formula, case, functional, remark, result
first transition state in the aqueous cleavage of the Si-N bond of Si(OH)3-N(SiH3)2 (a cluster model of silicon nitride) by HF with H3O⁺, "3 further explicit waters, etchant at 1 mol/L, its parts already together, associative path; at this point: Si-F forms and 2 H transfers", ωB97M-V/SMD//B3LYP-D4, -, WBI of the Si–N bond to the leaving group 0.51; IAO partial charge of the central Si 1.88 e; intrinsic atomic orbital (IAO) charge of the departing nitrogen -1.11 e; Wiberg bond index (WBI) for the incipient Si–F bond 0.17
free-standing (001)-cut membrane of rutile-structured TiO₂ (P42/mnm) comprising 10 cationic layers, "2×2 cell, with 2 H2O taken up on each face per 84 Å² cell", LDA on r2SCAN+rVV10 geometries, not checked against measurements; these methods wrongly put other TiO2 phases below rutile, 0 K formation energy E_f relative to bulk rutile (P42/mnm) and H₂O(g) 261.5 meV per cation
gaseous Mo(Me-amd), "name: (N,N'-dimethylacetamidinato)molybdenum", r2SCAN-D4//ωB97X-D3(BJ), not checked against measurements; a ground state's spin is unsure, EA_adiab 0.53 eV; VDE of the anion 0.78 eV
non-crystalline InGaZnO₄ formed by cooling at 270 kelvin per picosecond, "Ga atom (bonded to 4 O; 3.91 Å from the defect) at an O vacancy holding one H (charge -1; as H on metal; the missing O was bonded to 2 In and 2 Zn; nearest metals Zn at 1.8 Å, In at 2.1 Å, Zn at 2.1 Å, In at 2.4 Å and Ga at 3.3 Å)", LAK on r2SCAN geometries, "such values missed their lab check; a learned potential made the glass; it may ionize in a larger cell; metals trap two of the electrons, and in HSE06 such forms are almost never as stable as charge +1", ⁷¹Ga NMR quadrupolar coupling parameter C_Q 14.0 MHz